[transition-state theory on rev-vdW-DF2//r2SCAN+rVV10] amorphous SiO2 with 4.1 OH per nm², reaction O-[C3H9Si]* + HfCp(OMe)3 → O-Hf(C5H5)(OMe)2* + [C3H9Si]OMe (HfCp(OMe)3 = (cyclopentadienyl)trimethoxohafnium) at a full inhibitor layer of (dimethylamino)trimethylsilane (bound by SiMe3(NMe2) + H* → SiC3H9* + C2H7N; 2.8 per nm²), 1.45 nm² cell, gas at 10 Pa (remark: not checked against measurements; one patch of a glass that a learned potential made; the slab has a lower form; with estimated vibrations): common logarithm of the forward reaction rate coefficient (per second, from the adsorbed state) at 250 °C = -8.9
[ωB97M-V without VV10//ωB97X-D3(BJ)] gaseous Fe(OH)2, name: dihydroxoiron (remark: not checked against measurements): α_iso (static, electronic) = 5.23 Å³
[ωB97M-V/SMD//B3LYP-D4] H3PO4-assisted aqueous Si–N bond hydrolysis at Si(NH2)2-NH in the cyclic silicon nitride cluster model Si(NH2)2NH(SiH2NH)2, 3 additional explicit water molecules, 1 M etchant, associative mechanism (remark: this method missed its lab check): free energy of the H-transfer transition state TS4 relative to the isolated reactants at 25 °C = -15.4 kJ mol⁻¹, G_rel of the 4th intermediate (adduct, 25 °C, separated reactants as reference) = -31.7 kJ mol⁻¹, relative Gibbs energy of transition state 5 (Si–N scission, 25 °C, separated reactants = 0) = -21.2 kJ mol⁻¹, G(product complex) − G(separated reactants) at 25 °C = -84.9 kJ mol⁻¹
[HSE06] freestanding monolayer h-BN with C substituted at the B site (remark: not checked against measurements): formation energy when neutral (from graphite and α-B) = 4.44 eV
[r2SCAN ΔSCF] amorphous mixed oxide of indium, gallium and zinc in the atomic proportions 2:3:1, Ga atom (neighbours O at 1.83, 1.89, 1.94 and 2.31 Å; H at 1.61 Å; nearest metal Ga at 2.90 Å; 1.61 Å from the defect) at interstitial H (charge -1; as H on metal; nearest metals Ga at 1.6 Å, Zn at 1.7 Å, Ga at 2.5 Å, Ga at 3.0 Å and In at 3.0 Å) (remark: not checked against measurements; a learned potential made the glass; usually not the lowest form at this charge; includes a lasting rearrangement of the glass; without the cell's charged background, about 0.2 eV higher per unit of positive charge): core-electron binding energy shift ΔCEBE of Ga 2p from the Ga mean in the defect-free film = -0.42 eV
[HISS] a-HfO2/a-InGaZn4O7 interface with a nearby oxygen vacancy, d = 5.5 Å from interface 1 into a-InGaZn4O7, first shell 1 In / 3 Zn (remark: one site in one model; a nearby site is lower; a lower state of another sort isn't counted; not converged with the cell's size; a lower structure may be missing; the same calculation in HSE06 missed its lab check): effective Hubbard correlation energy U of the defect at charge +1 = -0.60 eV
[RPBE on r2SCAN+rVV10 geometries] ferroelectric Pca2_1 HfO2(001) film sandwiched between Al(111) electrodes under short-circuit conditions, 8 cation monolayers, single-domain state, abrupt contacts to face-centred cubic Al strained onto the film, P defined relative to centrosymmetric cubic fluorite (remark: not checked against measurements; the electrode is strained by up to 7.3%): Ez in the film (+z along the out-of-plane polarization) = 0.2 MV/cm
[rev-vdW-DF2] HfI4 adsorbate on TiN(111) with a mixed O/O-H termination (2:1) that completely fills the next-layer N sites, undissociated, 1.08 molecules/nm² (remark: not checked against measurements; an idealized termination): adsorption energy, negative when adsorption is favourable = -1.24 eV
[HSE06 on r2SCAN geometries] amorphous mixed oxide of indium, gallium and zinc in the atomic proportions 2:1:1, Ga atom (bonded to 4 O; 3.88 Å from the defect) at an O vacancy holding one H (charge -1; as H on metal; the missing O was bonded to 3 In and 1 Ga; nearest metals In at 1.8 Å, In at 2.4 Å, Ga at 2.6 Å, In at 3.5 Å and In at 3.6 Å) (remark: such values missed their lab check; a learned potential made the glass; it may ionize in a larger cell; metals trap two of the electrons, and in HSE06 such forms are almost never as stable as charge +1; includes a lasting rearrangement of the glass): nuclear quadrupole coupling constant C_Q of ⁷¹Ga = -19.1 MHz
[r2SCAN+rVV10] polar orthorhombic HfO2 (space group 29) with a cation-site Ce fraction of 6.25%, uniform cation-plane-crossing switching path through Pbcm (oxygen crosses), (111) film, ε_biax = +2%, one quasirandom Hf30Ce2O64 cell (remark: not checked against measurements): energy barrier for polarization reversal = 176.7 meV per formula unit, energy difference between the reversed and initial states at fixed dopant positions = -6.1 meV per formula unit, half the switched polarization along c = 72.8 μC/cm², out-of-plane spontaneous polarization = 41.5 μC/cm²
[LC-ωPBE-D3(BJ)/SMD//B3LYP-D4] aqueous-phase germanium–oxygen bond cleavage by HF in germanium modeled as the GeH(GeH3)2–OH cluster, 3 additional explicit water molecules, 1 M etchant, direct pathway without an adduct, not the lowest path found (remark: this method missed its lab check): overall free-energy barrier ΔG‡ (25 °C, largest climb from the reactants or any earlier minimum) = 66.3 kJ mol⁻¹
[ωB97M-V//r2SCAN+rVV10] iPrOH adsorbed on amorphous InGaZnO4 with 6.9 OH per nm², coverage 0.86 per nm², intact (remark: not checked against measurements; one small patch, and a learned potential made the glass; the surface is metastable, as it has a lower form): adsorption energy, negative when adsorption is favourable = -1.11 eV